DFT results

1. amorphous InGaZnO4 cooled from the melt at 270 K/ps, Zn atom (neighbours O at 1.92, 1.98 and 2.00 Å; H at 1.70 Å; nearest metal Zn at 2.82 Å; 1.7 Å from the defect) at interstitial H (charge -1; as H on metal; nearest metals Zn at 1.7 Å, In at 1.8 Å, Ga at 2.5 Å, Zn at 3.3 Å and Zn at 3.3 Å): LAK ΔSCF on r2SCAN geometries (remark: not checked against measurements; a learned potential made the glass; usually not the lowest form at this charge; without the cell's charged background, about 0.2 eV higher per unit of positive charge) core-level Zn 2p binding-energy shift (relative to its element's mean in the defect-free film) 0.23 eV